Within r2SCAN ΔSCF on r2SCAN+rVV10 geometries, a surface Al atom (bonded to F and 4 O, and to N of the adsorbate; 1.6 Å below the adsorbate-free surface's top heavy atom) beside intact adsorbed trisilylamine on amorphous Al₂O₃ with a surface fluorine density of 7.2 nm⁻² (surface concentration Γ = 0.90 nm⁻²) (remark: its lab check passed, but had no case like this; one small patch, and a learned potential made the glass; the surface is metastable, as it has a lower form) is found to have a core-level Al 2p3/2 binding-energy shift (relative to the substrate's own line) of 0.58 eV, an initial-state part of the Al 2p3/2 shift (relative to the substrate's own line) of 0.62 eV and a final-state (screening) part of the Al 2p3/2 shift (relative to the substrate's own line) of -0.04 eV.
An Al atom (bonded to 3 C, and to N of the surface) of intact adsorbed AlEt3 on clean (100) surface of TiN (surface concentration Γ = 0.86 nm⁻²) was studied in PBEsol ΔSCF on r2SCAN+rVV10 geometries (remark: not checked against measurements; the hole is probably overscreened in this small cell), where its core-level Al 2p3/2 binding-energy shift (relative to Al bonded to 3 C in gaseous AlEt3, after adding the adsorbate-free surface's work function) equals -2.76 eV.
An Al atom (bonded to O and 2 C, and to 2 Ru of the surface) of intact adsorbed AlMe2(OiPr) on bare RuAl(110) (coverage 1.00 per nm²) was studied in RPBE ΔSCF on r2SCAN+rVV10 geometries (remark: its lab check passed, but had no case like this; at best metastable, as a reacted form is lower), where its core-level Al 2p3/2 binding-energy shift (relative to the substrate's own line) equals 1.04 eV.
An Al atom (in CH3AlCl; bonded to C and Cl, and to Ni and Si of the surface) of reacted AlMe2Cl (split into CH3AlCl (on Ni and Si) and CH3 (on Si)) on bare NiSi (010) substrate (Pnma axes, b < a, c) (surface concentration Γ = 0.89 nm⁻²) was studied in PBEsol ΔSCF on r2SCAN+rVV10 geometries (remark: not checked against measurements; the thin slab distorts; the surface is metastable, as it has a lower form; other products may be lower), where its core-level Al 2p3/2 binding-energy shift (relative to Al bonded to 2 C and Cl in gaseous AlMe2Cl, after adding the adsorbate-free surface's work function) equals -2.77 eV.
An Al atom (bonded to 4 C; one of 2 alike) of gaseous trimethylaluminium dimer (Al2Me6) (free molecule) was studied in HSE06 ΔSCF on r2SCAN+rVV10 geometries (remark: its lab check passed, but lacked some of these elements), where its core-level Al 2p3/2 binding-energy shift (relative to Al bonded to 3 Cl in gaseous AlCl3) equals -3.73 eV.
An Al atom (bonded to 6 O) of gaseous tris(acetylacetonato)aluminium (Al(acac)3) (free molecule) was studied in PBEsol ΔSCF on r2SCAN+rVV10 geometries (remark: its lab check passed, but lacked some of these elements), where its core-level Al 2p3/2 binding-energy shift (relative to Al bonded to 3 Cl in gaseous AlCl3) equals -3.45 eV.
Within PBEsol ΔSCF on r2SCAN+rVV10 geometries, a surface Al atom (bonded to 6 Ni and 2 Al, and to C of the adsorbate; 0.2 Å above the adsorbate-free surface's top heavy atom) beside intact adsorbed CF3 on bare NiAl(110) (coverage 1.08 per nm²) (remark: its lab check passed, but had no case like this; at best metastable, as a reacted form is lower) is found to have a core-level Al 2p3/2 binding-energy shift (relative to the substrate's own line) of -0.14 eV.
Within r2SCAN ΔSCF on r2SCAN+rVV10 geometries, an Al atom (in CH3Al; bonded to C, and to 3 O of the surface) of the adsorbed product of the step O-H* + O-AlMe2* → (O)2AlMe* + CH4 (earlier: AlMe3 monomer binds at O-H and loses Me as CH4) on amorphous InGaZnO4 with 6.9 OH per nm² (coverage 0.86 per nm²) (remark: not checked against measurements; one small patch, and a learned potential made the glass; the surface is metastable, as it has a lower form; the product may have lower forms) is found to have a core-level Al 2p3/2 binding-energy shift (relative to Al bonded to 3 C in gaseous AlMe3) of -1.16 eV, an initial-state part of the Al 2p3/2 shift (relative to Al bonded to 3 C in gaseous AlMe3) of 0.02 eV and a final-state (screening) part of the Al 2p3/2 shift (relative to Al bonded to 3 C in gaseous AlMe3) of -1.18 eV.
Within r2SCAN ΔSCF on r2SCAN+rVV10 geometries, an Al atom (in C2H7AlN; bonded to N and C, and to 2 N of the surface) of the adsorbed product of the step N-AlEt2* + NH3 → N-AlEt(NH2)* + C2H6 (earlier: AlEt3 monomer binds at N-H and loses Et as C2H6) on (101̄0) surface of AlN with one NH₂ group bound to each outermost aluminum atom and one hydrogen atom to each outermost nitrogen atom (surface concentration Γ = 1.08 nm⁻²) (remark: not checked against measurements; the product may have lower forms) is found to have a core-level Al 2p3/2 binding-energy shift (relative to Al bonded to 3 C in gaseous AlEt3) of -1.66 eV, an initial-state part of the Al 2p3/2 shift (relative to Al bonded to 3 C in gaseous AlEt3) of -0.44 eV and a final-state (screening) part of the Al 2p3/2 shift (relative to Al bonded to 3 C in gaseous AlEt3) of -1.22 eV.
An Al atom (bonded to 4 N; one of 2 alike) of gaseous tris(dimethylamido)aluminium dimer ([Al(NMe2)3]2) (isolated molecule) was studied in RPBE ΔSCF on r2SCAN+rVV10 geometries (remark: its lab check passed, but lacked some of these elements), where its core-level Al 2p3/2 binding-energy shift (relative to Al bonded to 3 Cl in gaseous AlCl3) equals -4.08 eV.
An Al atom (bonded to O and 2 C, and to O of the surface) of intact adsorbed AlMe2(OiPr) on α-quartz SiO₂(0001) with a geminal silanol density of 9.7 nm⁻² (surface concentration Γ = 0.70 nm⁻²) was studied in PBEsol ΔSCF on r2SCAN+rVV10 geometries (remark: not checked against measurements), where its core-level Al 2p3/2 binding-energy shift (relative to Al bonded to O and 2 C in gaseous AlMe2(OiPr)) equals -0.95 eV.
Within r2SCAN ΔSCF on r2SCAN+rVV10 geometries, an Al atom (in C2H6Al; bonded to 2 C, and to Si of the surface) of the adsorbed product of the step Si-H* + AlMe3 → Si-AlMe2* + CH4 on dimerized Si(100) (2×1) with a monolayer of H, one on each dimer atom (surface concentration Γ = 0.85 nm⁻²) (remark: not checked against measurements; the product may have lower forms) is found to have a core-level Al 2p3/2 binding-energy shift (relative to Al bonded to 3 C in gaseous AlMe3) of -1.29 eV, an initial-state part of the Al 2p3/2 shift (relative to Al bonded to 3 C in gaseous AlMe3) of 0.94 eV and a final-state (screening) part of the Al 2p3/2 shift (relative to Al bonded to 3 C in gaseous AlMe3) of -2.23 eV.
Within r2SCAN ΔSCF on r2SCAN+rVV10 geometries, an Al atom (in CH3AlCl; bonded to C and Cl, and to 3 N of the surface) of the adsorbed product of the step N-H* + AlMe2Cl → N-AlMeCl* + CH4 on (0001)-oriented β-Si₃N₄ with surface concentrations of 6.0 × 10¹⁴ NH₂/cm² and 6.0 × 10¹⁴ NH/cm² (surface concentration Γ = 0.67 nm⁻²) (remark: not checked against measurements; the product may have lower forms) is found to have a core-level Al 2p3/2 binding-energy shift (relative to Al bonded to 2 C and Cl in gaseous AlMe2Cl) of -2.88 eV, an initial-state part of the Al 2p3/2 shift (relative to Al bonded to 2 C and Cl in gaseous AlMe2Cl) of -1.35 eV and a final-state (screening) part of the Al 2p3/2 shift (relative to Al bonded to 2 C and Cl in gaseous AlMe2Cl) of -1.53 eV.
An Al atom (bonded to O and 2 C, and to Si and 2 Ti of the surface) of intact adsorbed AlMe2(OiPr) on clean C54 TiSi₂(001) surface (surface concentration Γ = 0.64 nm⁻²) was studied in RPBE ΔSCF on r2SCAN+rVV10 geometries (remark: not checked against measurements; the thin slab distorts; the surface is metastable, as it has a lower form; a bond of the surface opens), where its core-level Al 2p3/2 binding-energy shift (relative to Al bonded to O and 2 C in gaseous AlMe2(OiPr), after adding the adsorbate-free surface's work function) equals -2.00 eV.
An Al atom (in Al2Cl5; bonded to 3 Cl, and to 3 Cu of the surface; one of 2 alike) of reacted Al2Cl6 (split into Al2Cl5 (on Cu) and Cl (on Cu)) on bare Cu(111) (coverage 1.14 per nm²) was studied in RPBE ΔSCF on r2SCAN+rVV10 geometries (remark: not checked against measurements; other products may be lower), where its core-level Al 2p3/2 binding-energy shift (relative to Al bonded to 4 Cl in gaseous Al2Cl6, after adding the adsorbate-free surface's work function) equals -3.67 eV.